First-principles data

According to rev-vdW-DF2, SiMeCl3 adsorbed on bare Mo(110) (non-dissociative adsorption, θ = 0.89 nm⁻²) (remark: at best metastable, as a reacted form is lower in r2SCAN+rVV10) has a shortest Cl-Mo bond length between adsorbate and surface of 2.71 Å. At the rev-vdW-DF2 level, SiMe3Cl adsorbed on bare β-Mo2N(001) (non-dissociative adsorption, θ = 0.69 nm⁻²) (remark: the surface is metastable, as it has a lower form; at best metastable, as a reacted form is lower in r2SCAN+rVV10) shows a shortest Cl-Mo bond length between adsorbate and surface of 2.65 Å. At the rev-vdW-DF2 level, SiCl₂I surface species on a Mo₅Si₃(110) slab with silicon termination shows a minimum adsorbate–surface Cl–Mo distance of 2.50 Å, a shortest Si_ads–Si_surf distance of 2.52 Å, a minimum adsorbate–surface I–Mo distance of 2.81 Å, a maximum Cl-Si bond length within the adsorbate of 2.55 Å and a length of the Si–I bond in the adsorbed state of 2.94 Å.